Within r²SCAN fit to orders, mean field, RbTl2Cr3Se6 in C2/m is found to have a mean-field Curie temperature by the fit to orders of 320 K.
Cs5LiMgPb2 in I-4m2 was studied in r2SCAN meta-GGA, where its energy of formation equals -0.14 eV per atom.
Within DFT (PBE), lithium borocarbide (LiBC) in P-6m2 is found to have a density of 2.13 g/cm³, a cohesive energy of 5.61 eV/atom and a states at Fermi level of 0.04 per eV per atom.
germanium disulfide (GeS2) in I-42d was studied in r²SCANh, where its computed least direct gap equals 3.86 eV, its density equals 3.14 g/cm³ and its energy above competing phases equals 11 meV/atom. In experiments on GeS2 (orthorhombic, Fdd2), the density is 3.01 g/cm³ (298 K).